First-principles data

At the HSE level, TlCuMnTe2Se (space group P21/m) shows a calculated Eg of 0.00 eV.